1. La2YIn3S6 (C2/m), +2.25% biaxial strain in the (010) plane: HSE06 a 7.367 Å, cell length b 12.30 Å, cell length c 8.011 Å, mass per unit volume 4.343 g/cm^3, mean NN distance 2.908 Å, shortest bond length from S to its first coordination sphere 2.761 Å
2. Au4Ag2Cd3 (No. 12), -2.4% (010) biaxial strain: r2SCAN a 9.353 Å, cell length b 3.154 Å, cell length c 11.62 Å, mass per unit volume 13.32 g/cm^3, mean NN distance 2.800 Å, shortest bond length from Cd to its first coordination sphere 2.733 Å
3. LiRhSe2 (No. 164), 16 GPa: HSE06 a 3.629 Å, cell length c 5.226 Å, mass per unit volume 7.462 g/cm^3, mean NN distance 2.456 Å, shortest bond length from Se to its first coordination sphere 2.442 Å, first-shell Se bond distance (max.) 2.497 Å
4. Hf4Zr2FeAs2 (Amm2), -3% uniaxial strain along [010]: r2SCAN a 3.546 Å, cell length b 12.56 Å, cell length c 7.550 Å, mass per unit volume 10.89 g/cm^3, mean NN distance 2.705 Å, shortest bond length from Zr to its first coordination sphere 2.558 Å